{"formula": "pristine Ir(111)", "case": "surface Ir atom (bonded to 9 Ir, and to N of the adsorbate; 0.1 Å above the adsorbate-free surface's top heavy atom) beside intact adsorbed HNEtMe, coverage 0.98 per nm²", "xc": "RPBE ΔSCF on r²SCAN+rVV10 geometries", "remark": "its lab check passed, but had no case like this", "core-level Ir 4f7/2 binding energy (from the Fermi level, calibrated to one measured line) [eV]": 60.66, "core-level Ir 4f7/2 binding-energy shift (relative to the substrate's own line) [eV]": -0.15}